DFT results

The (11-20) surface plane of BaPdP in No. 194 (d_slab = 10.4 Å) was studied in r2SCAN, where its E_surf equals 0.88 J m-2.

Within PET-OMat-S (machine-learned potential), the (11-20) surface plane of RhCoNiAl3 in No. 156 (d_slab = 4.1 Å) is found to have an E_surf of 1.76 J m-2.

The (10-10) surface of Mg3Ir2RhIn3 in P-62m (19.9 Å film) was studied in SevenNet-0 (machine-learned potential), where its E_surf equals 1.06 J m-2.

The (100) surface plane of AgZn2BO4 in No. 121 (d_slab = 4.7 Å) was studied in PBEsol, where its E_surf equals 1.38 J m-2.

Within r2SCAN+D3(BJ)-ATM, the (11-20) surface of SrRh2O6 in P-31m (7.8 Å film) (remark: doubtful: it includes the strain energy of another functional's geometry) is found to have an E_surf of 1.19 J m-2.

The (110) surface plane of ScAgZn2 in No. 216 (d_slab = 4.5 Å) was studied in r2SCAN, where its E_surf equals 1.15 J m-2.

The (010) surface plane of Y2PdCuAl4 in No. 38 (d_slab = 8.5 Å) was studied in AM05 (remark: doubtful: it includes the strain energy of another functional's geometry), where its E_surf equals 1.69 J m-2.

Within r2SCAN, the (101) surface plane of TaNb2W3 in No. 123 (d_slab = 12.2 Å) is found to have an E_surf of 3.40 J m-2.